1. a-InGaZnO4 obtained at a quenching rate of 270 K ps⁻¹, Ga atom (neighbours O at 1.79, 1.89, 1.94, 2.06 and 2.11 Å; nearest metal Ga at 2.97 Å; 2.51 Å from the defect) at interstitial H (charge +1; as a hydroxyl; nearest metals Ga at 2.5 Å, Ga at 2.6 Å, Ga at 2.7 Å, In at 2.8 Å and Zn at 2.8 Å): LAK ΔSCF on r²SCAN geometries (remark: not checked against measurements; a learned potential made the glass; without the cell's charged background, about 0.2 eV higher per unit of positive charge) Ga 2p XPS binding energy shift vs. the mean over Ga atoms in the defect-free film 0.34 eV
2. Ga2O3 in the amorphous state, Ga atom (neighbours O at 1.82, 1.84, 1.89 and 2.02 Å; nearest metal Ga at 2.77 Å; 2.45 Å from the defect) at an O vacancy (charge +2; the missing O was bonded to 3 Ga; nearest metals Ga at 2.4 Å, Ga at 2.4 Å, Ga at 3.0 Å, Ga at 3.2 Å and Ga at 3.5 Å): LAK ΔSCF on r²SCAN geometries (remark: not checked against measurements; a learned potential made the glass; includes a lasting rearrangement of the glass; without the cell's charged background, about 0.2 eV higher per unit of positive charge) Ga 2p XPS binding energy shift vs. the mean over Ga atoms in the defect-free film 0.74 eV